When Cd<sub>2</sub>Ti<sub>3</sub>O<sub>8</sub> [R-3m, No. 166] is calculated with r2SCAN, the electron effective mass m* is 0.54 m_e.

When an isolated sheet of AlCl3 [C2/m] (2-layer-thick film) is calculated with vdW-DF-cx, the electron effective mass m* is 1.30 m_e.